First-principles data

With mBEEF, we obtain for monoclinic BeHg₃Te₃S (Pm, No. 6) a volume per atom of 29 Å³ per atom.
Calculations on 1T-calcium iodide with r2SCAN+D3(BJ)-ATM yield a volume per atom of 41 Å³ per atom.